crystal	space group	case	method	remark	smallest-magnitude principal value of the ²⁹Si hyperfine tensor [MHz]	²⁹Si A-tensor principal component of second-largest magnitude [MHz]	²⁹Si HF tensor principal value Aii (largest in magnitude) [MHz]
4H-SiC	P63mc	As on Si's site next to B on C's site, 4H polytype, charge +1, spin 1/2, on the quasi-cubic site of C and the quasi-cubic site of Si, about C1 symmetry, nucleus: Si with 4 C at 1.88 to 1.90 Å, 4.75 Å from the atom with the most spin	HSE06 hybrid DFT	probably depends on the cell's size; rough, as it's sensitive to the k-mesh; the isotropic part lacks core polarization	4.46	14.0	14.6